Computed values

Q: What does r²SCAN+U give for Li<sub>4</sub>CoFe<sub>2</sub>O<sub>7</sub> (C2)?
A: The ρ is 3.40 g/cm³.